DFT results

r²SCAN on HSE06 geometries predicts that the point defect Cr_La in A-type La2O3 (charge 0, spin 3/2, about Cs symmetry, nucleus: Cr with 4 O at 1.86 to 1.94 Å, part of the defect and with the most spin) (remark: transition-metal guests' couplings missed their lab check; the orbital term is left out, and may be large; in a test radical the isotropic part was over 25% off the all-electron value) has a ⁵³Cr isotropic hyperfine parameter a of 24.5 MHz and a b(⁵³Cr) (hyperfine convention A∥ = a_iso + 2b) of 0.78 MHz.